Calculated properties

HSE gives a Ge-on-Al substitution (GeAl) in cubic AlAs (in its lowest form at each charge) (remark: not checked against measurements) a CTL (+1/0) referenced to the valence band edge, cell volume changed hydrostatically by -1.5% of 1.883 eV, a CTL (+1/0) referenced to the valence band edge, cell volume changed hydrostatically by +1.5% of 1.810 eV, a thermodynamic transition level ε(+1/0) relative to the valence band maximum under -2% biaxial strain in the (001) plane of 1.808 eV, a thermodynamic transition level ε(+1/0) relative to the valence band maximum under +2% biaxial strain in the (001) plane of 1.656 eV, a CTL (+1/0) referenced to the valence band edge at -1% strain, uniaxial loading along [110] of 1.794 eV and a CTL (+1/0) referenced to the valence band edge at +1% strain, uniaxial loading along [110] of 1.799 eV.
r²SCAN-D4//PBE0-D3(BJ) predicts that the gas-phase reaction Al(CH3CH(CH3)O)I2 → Al(CH3)I2 + CH3CHO (remark: the same calculation in ωB97M-V missed its lab check on main-group barriers; the saddle lies below the separated products) has a transition-state enthalpy relative to reactants at 298 K, one step of 129.6 kJ/mol.